First-principles data

With PBEsol, we obtain for WC-type TaN ((10-10) in-plane biaxial strain of +1.5%, no out-of-plane cell relaxation) a D(E) averaged from about 0.2 eV below to about 0.2 eV above E<sub>F</sub> of 0.033 states/eV per atom, an energy relative to the unstrained structure of 13.16 meV/atom and an average in-plane stress (tensile positive) of 12.83 GPa.
With PBE0+SOC, we obtain for the rubidium barium fluoride RbBaF<sub>3</sub> (R3c) a B<sub>0</sub> of 31 GPa.